DFT results

Compound; Space group; System; Theory; Remark; Result
one additional Ir atom in an sp²-bonded amorphous BN network; -; most stable site in each amorphous cell, cell-averaged; DD-PBE0 on r2SCAN geometries; "not checked against measurements; the glass is a bond-switching model; the guest binds to a flaw of the glass in some cells; an electronic state is unsure; this method may prefer other sites"; (2+/+) double donor level above the valence band 1.12 eV
bare 4H-SiC(11-20); -; "Cl atom (bonded to Hf, and to Si of the surface; one of 2 alike) of intact adsorbed HfCl4, coverage 0.93 per nm²"; r2SCAN+rVV10; -; "d(Cl–Hf) 2.59 Å; r(Cl_ads–Si_surf) 2.21 Å; vertical distance above the highest heavy atom of the adsorbate-free surface 2.0 Å"
the sixth intermediate in the aqueous cleavage of the Si-N bond of Si(NHSiH3)2F-NHSiH3 (a cluster model of silicon nitride) by water (helped by H2SO4); -; "3 further explicit waters, etchant at 1 mol/L, its parts already together, associative path; at this point: adduct"; ωB97M-V/SMD//B3LYP-D4; -; "Si(central)–N(leaving) Wiberg index 0.75; Si–O Wiberg index for the newly created bond 0.76"
clean AlSb(110); -; neutral C atom on Sb's site, 1.61 nm² cell; rev-vdW-DF2//r2SCAN+rVV10; r2SCAN+rVV10 missed its lab check; "E_seg (layer 6 → top layer), negative if favorable 0.35 eV; subsurface segregation energy from layer 6 to layer 2, negative if favored -0.29 eV; total-energy difference E_3rd layer − E_6th layer 0.10 eV; E_seg(6→4), negative = favourable -0.06 eV"
gas-phase ion-pair formation e⁻ + Sb(tBu)Cl2 → Sb(tBu)Cl⁺ + Cl⁻ + e⁻; -; -; ωB97M-V//ωB97X-D3(BJ); not checked against measurements; thermochemical onset at 0 K 7.53 eV
RuSi; Pm-3m; vacancy-mediated Pt diffusion, substitutional on the Ru site, paired with V_Ru; r²SCAN; "this method missed its lab check; may not be converged with the cell's size; an upper bound"; extrinsic diffusion activation energy (fixed vacancy concentration) 3.64 eV
unpassivated Pt(111) surface; -; "reaction Cl* + H* → HCl (ligand's removal by adsorbed hydrogen; following HCl → Cl* + H*), A = 1.07 nm² per surface cell"; r2SCAN+rVV10; "not checked against measurements; its electronic state is in doubt"; "energy of reaction to the separated products 1.26 eV; reaction energy with products still adsorbed 0.91 eV; product desorption energy 0.35 eV"
amorphous ternary oxide containing indium and gallium in a mole ratio of 1 to 5; -; O atom (of those within 4 Å) whose 1s level changes most at interstitial H (charge -1); HSE06 ΔSCF on r2SCAN geometries; "not checked against measurements; a learned potential made the glass; some sites include a lasting rearrangement of the glass; most sites probably have a lower form"; intersite spread in the chemical shift of the O 1s photoelectron binding energy (1σ, 32 sites) 0.41 eV
single Zn adatom on Si(100)-(2×1), with one OH and one H on each dimer, and every OH on the same side of the row; -; -; transition-state theory on r2SCAN+rVV10; "this method missed its lab check on barriers; the adatom is only metastable, as it can react with the surface"; "per-path rate constant for hopping in the lowest-barrier direction at 25 °C 1.7e+09 s⁻¹; per-path rate constant for hopping in the lowest-barrier direction at 100 °C 9.4e+09 s⁻¹; per-path rate constant for hopping in the lowest-barrier direction at 250 °C 6.7e+10 s⁻¹; per-path rate constant for hopping in the lowest-barrier direction at 400 °C 2e+11 s⁻¹"
Ti2AlN; P63/mmc; vanadium substituting for Ti; r²SCAN; not checked against measurements; heat of solution of vanadium (references: bulk V and bulk Ti) 0.84 eV
reaction Rh(cod)(Cp)* + O* → Rh(cyclo[CCH2CH2CHCHCH2CH2CH])(Cp)* + OH* on Rh(211) precovered with 7.9 O per nm²; -; 1.78 nm² cell, cod: 1,5-cyclooctadiene; r2SCAN+rVV10//rev-vdW-DF2; "the same calculation in rev-vdW-DF2 missed its lab check on clean surfaces' barriers; the surface itself rearranges; the layer rearranges into a higher form than its reference, and a lower one may exist; an adsorbate's ring lies on the surface, and has nearly left its metal; the barrier may be too high, as the path starts above the reactants' lowest state; the slab's lower magnetic state isn't used"; activation barrier from reactants adsorbed at infinite separation 1.65 eV
an Al vacancy near the interface of SiO2 on the polar faces of Al0.25Ga0.75N; -; 5.8 Å into the Al0.25Ga0.75N from interface 1, the metal face, (0001), of Al0.25Ga0.75N against SiO2, at a site bonded to 4 N, Fermi level at the VBM of Al0.25Ga0.75N, against fcc Al; r²SCAN; "one site in one model; a broken-symmetry spin state; not checked against measurements"; defect formation energy in charge state +1 9.10 eV
ligand redistribution SiF3CH2CH3(g) + Zn(C2H5)2(g) → SiF2(CH2CH3)2(g) + Zn(C2H5)F(g); -; -; ωB97M-V//ωB97X-D3(BJ); -; "κ_Eckart (highest TS, 100 °C) 1; κ_Eckart (highest TS, 200 °C) 1; κ_Eckart (highest TS, 300 °C) 1; κ_Eckart (highest TS, 400 °C) 1"
gaseous La(NEtMe)2(OH)⁻; -; doublet, anion of: bis(ethylmethylamido)(hydroxo)lanthanum; ωB97X-D3(BJ); -; "Hirshfeld charge on La 0.22 e; Hirshfeld charge on each ethylmethylamido ligand -0.42 e; OH group charge (Hirshfeld) -0.38 e; spin population (Hirshfeld) of the lanthanum atom 0.89; lowest Hirshfeld spin population on one ethylmethylamido ligand 0.04; highest Hirshfeld spin population on one ethylmethylamido ligand 0.06"
cubic Sc2O3; Ia-3; N substituting for O (N_{O}), charge +2, C1 symmetry, local vibrational mode: the only one, mainly a stretch of O-N; r²SCAN; its lab check passed, but had no case like this; "change in harmonic vibrational frequency on ¹⁵N labelling of the ¹⁴N atom of the defect -18.9 1/cm; harmonic wavenumber shift Δν for ¹⁸O-for-¹⁶O substitution at one oxygen atom 1.38 Å from the defect's nitrogen -26.0 1/cm"
wurtzite ZnO; -; Bi substituting for Zn (Bi_{Zn}), charge +2, spin 1/2, about C3v symmetry, nucleus: O with 4 Zn at 1.98 to 2.07 Å, 3.16 Å from the atom with the most spin; PBEsol on HSE06 geometries; "another electronic state than HSE06's; not a gapped ground state in this method"; "¹⁷O isotropic hyperfine coupling constant -2.06 MHz; ¹⁷O anisotropic HFCC A_aniso (A∥ = A_iso + 2A_aniso) -1.03 MHz; CQ(¹⁷O) 0.37 MHz; spin-up minus spin-down electron count in the atom's Voronoi cell 0.012 electrons"
O diffusion along the coincidence interface of Cu(111) with Al-terminated wurtzite AlN(0001); -; 13:9 surface unit cells, twist angle 13.9°, in-plane strain in AlN of -2.2% and -2.2%; GGA-PBEsol; "the same calculation in r2SCAN missed its lab check; an idealized interface"; "ΔE_sub of O relative to the most stable O state there 0.60 eV; ΔE(O_i) relative to the most stable O state there 0.00 eV"
SiO2-covered Si(001) (model #3); -; "O atom (bonded to 2 Si at 1.62 to 1.64 Å with an angle of 146°; 4.3 Å from the defect's centre; 0.5 Å into the amorphous SiO2 from the interface) at a Si vacancy with added 2 H (charge -1; spin moment 1 μB; 3.4 Å into the Si from the interface) in a stack"; PBEsol ΔSCF on HSE06 geometries; "atoms' shifts narrowly missed their lab check; one small model of the interface; the mean of any spin-split line"; EB(O 1s, with defect) − EB(O 1s, same atom without defect) -0.29 eV
amorphous ternary oxide containing gallium and zinc in a mole ratio of 2 to 1; -; "Ga atom (bonded to 4 O; to 5 O without the defect; 2.53 Å from the defect) at an O vacancy (charge 0; the missing O was bonded to 2 Ga and 2 Zn; nearest metals Zn at 1.6 Å, Zn at 1.6 Å, Ga at 1.9 Å, Ga at 2.5 Å and Ga at 3.5 Å)"; LAK on r2SCAN geometries; "such values missed their lab check; a learned potential made the glass"; quadrupole interaction constant C_Q of the ⁷¹Ga nucleus 23.7 MHz
uncovered (110) face of molybdenum; -; Al atom (bonded to C and 2 Cl, and to 2 Mo of the surface) of intact adsorbed AlMeCl2, θ = 0.89 nm⁻²; RPBE ΔSCF on r2SCAN+rVV10 geometries; "its lab check passed, but had no case like this; its calibration, in a metal, may not carry over; at best metastable, as a reacted form is lower"; binding energy of the Al 2p3/2 photoemission line (zero at the Fermi level, calibrated using one measured line) 73.21 eV
Sn substitution for Mo at the (112)[1-10] symmetric tilt GB in C11b-type MoSi2; -; 1 solute atom per 0.82 nm²; r²SCAN; not checked against measurements; fracture-surface segregation energy, lowest over the sites of both surfaces, relative to substitutional solute in bulk MoSi2 (negative = attractive) -5.68 eV
AlCl4 on the Al/Cu-terminated η2-CuAl(001) surface, with a the longest and b the shortest cell axis; -; -; rev-vdW-DF2; some starts fell apart, so it may be short-lived; "net charge of the adsorbed species by Bader analysis -1.26 e; work function change upon adsorption at one adsorbate per 1.23 nm² 0.42 eV; highest harmonic vibrational frequency of the adsorbate 344 1/cm"
wurtzite AlN; P63mc; Ga on Al's site next to Zr on Al's site, charge 0, spin 1/2, about Cs symmetry, nucleus: Al with 4 N at 1.87 to 1.92 Å, 3.0 Å from the atom with the most spin; HSE; the isotropic part lacks core polarization; "a_iso(²⁷Al) 25.8 MHz; axial part b of the aluminum-27 hyperfine interaction (A∥ = A_iso + 2b) 0.41 MHz"
the reaction RuCl2(CO)3* → RuCl2(CO)2* + CO* on Al-terminated RuAl(100) precovered with 14.9 Al per nm²; -; 1.07 nm² cell; harmonic transition-state theory on r2SCAN+rVV10//rev-vdW-DF2; "the same calculation in rev-vdW-DF2 missed its lab check on clean surfaces' barriers; the layer is metastable; only an estimate, as no saddle converged; may be too fast, as any rise to the separated fragments isn't counted; further bonds break past the saddle"; common logarithm of the reaction probability per molecule striking the surface from the gas at 300 °C 0.0
amorphous In-Ga oxide (In:Ga = 1:2); -; "O atom (neighbours Ga at 1.86 Å (which has 4 O), Ga at 1.90 Å (5 O), In at 2.07 Å (5 O); 3.8 Å from the defect) at an O vacancy (charge 0; the missing O was bonded to 1 In and 2 Ga; nearest metals Ga at 1.7 Å, In at 1.8 Å, Ga at 2.4 Å, Ga at 3.4 Å and Ga at 3.4 Å)"; LAK ΔSCF on r2SCAN geometries; "not checked against measurements; a learned potential made the glass; it may ionize in a larger cell"; O 1s binding energy relative to the average for oxygen in the defect-free film 0.27 eV
NbAl3; I4/mmm; palladium impurity atoms dissolved, chemical potentials bounded by the elemental phases or spontaneous vacancy formation, competing compounds not considered; r²SCAN; this method missed its lab check; "Q (V_Al mechanism, equilibrium, Nb-rich, from the most stable site) 3.96 eV; Al-rich equilibrium activation enthalpy of diffusion via V_Al, with its most stable site as the zero of energy 5.72 eV"
bixbyite In2O3; Ia-3; Ga on In's site next to Mo on In's site, charge +2, spin 1/2, on the In site with 6 O at a mean 2.19 Å and the In site with 6 O at a mean 2.19 Å, about C1 symmetry, nucleus: Ga with 5 O at 1.89 to 2.10 Å, part of the defect, 3.51 Å from the atom with the most spin; HSE; the isotropic part lacks core polarization; "principal value of A(⁶⁹Ga) closest to zero 12.2 MHz; intermediate-magnitude principal value of the ⁶⁹Ga hyperfine tensor 12.3 MHz; principal value of A(⁶⁹Ga) with the greatest magnitude 13.9 MHz"
reaction Al(CH3CH(CH2)CH3)3* + Ni(tmeda)Cl2* → Al(CH3CH(CH2)CH3)3Cl* + Ni(tmeda)Cl* on Al-terminated NiAl(100); -; tmeda: tetramethylethylenediamine; harmonic transition-state theory on rev-vdW-DF2; "this method missed its lab check on barriers; only an estimate, as no saddle converged"; "log10 of the forward rate constant in s⁻¹ at 200 °C, per site at unit coverages -1.3; log10 of the forward rate constant in s⁻¹ at 300 °C, per site at unit coverages 1.4; log10 of the forward rate constant in s⁻¹ at 400 °C, per site at unit coverages 3.4; log₁₀(k_−1/s⁻¹), reverse step, per site with θ = 1 for each reacting adsorbate, T = 300 °C 1.7"
monoclinic HfO2; P21/c; As on Hf's site, charge +1, no free-carrier scattering, averaged over directions; PBEsol (partly with r2SCAN force constants) + T-matrix and Boltzmann transport; "the same calculation in r2SCAN missed its lab check on dopants that give free carriers; the defect's scattering is probably a little low; the host's anharmonic force constants fit less well than usual"; "phonon thermal conductivity at 300 K and a defect density of 1 × 10¹⁷ cm⁻³ 13.1 W/(m K); κL at 300 K with 1 × 10¹⁸ defects/cm³ 13.1 W/(m K); lattice thermal conductivity κl (300 K, 1e19 defects/cm³) 12.9 W/(m K); κ_latt(300 K) at a defect concentration of 1×10²⁰ cm⁻³ 11.2 W/(m K); lattice thermal conductivity κL (300 K, 1e21 defects/cm³) 6.55 W/(m K)"
amorphous SiO2 of ordinary density, built by bond switching; -; reaction Si-O + H2 → Si-H + H-O of one molecule with one Si-O bond, at one 1.6 Å bond picked as typical, with the attacked Si bonded to 4 O, and the leaving O to 2 Si at an angle of 147° to the bond; rev-vdW-DF2 on r2SCAN+rVV10 geometries; "the same calculation in r2SCAN+rVV10 missed its lab check on reaction energies; the glass is a bond-switching model"; E(product) − E(empty glass) − E(free molecule) 1.48 eV
Pd; Fm-3m; under uniaxial tension along [111], all other stress components relaxed; r²SCAN; "a lower, probably false magnetic state was set aside; past the first instability in r2SCAN"; "d(Pd–Pd) (most elongated Pd–Pd bond, tensile strain ε = 10%) 2.931 Å; d(Pd–Pd) (most elongated Pd–Pd bond, tensile strain ε = 12.5%) 2.976 Å; d(Pd–Pd) (most elongated Pd–Pd bond, tensile strain ε = 15%) 3.022 Å; d(Pd–Pd) (most elongated Pd–Pd bond, tensile strain ε = 17.5%) 3.068 Å; d(Pd–Pd) (most elongated Pd–Pd bond, tensile strain ε = 18.8%) 3.092 Å; d(Pd–Pd) (most elongated Pd–Pd bond, tensile strain ε = 20%) 3.115 Å"
amorphous In-Ga oxide (In:Ga = 1:1); -; "O atom (neighbours Ga at 1.96 Å (which has 5 O), In at 2.11 Å (6 O), In at 2.19 Å (6 O), In at 2.27 Å (5 O); 2.09 Å from the defect) at an O vacancy (charge 0; the missing O was bonded to 2 In and 2 Ga; nearest metals Ga at 1.3 Å, In at 1.9 Å, In at 2.2 Å, Ga at 2.6 Å and Ga at 3.6 Å), 1 eV broadening, energy scale calibrated to ZnO's measured peak"; LAK with a full core hole on r2SCAN geometries; "not checked against measurements; a learned potential made the glass"; "maximum cross-section σ_max of the 1st of 3 O K-edge absorption peaks 0.85 Mb; σ_abs at O K-edge peak 2 of 3 0.77 Mb; peak absorption cross section σ_peak at the oxygen K edge (3rd peak out of 3) 0.68 Mb"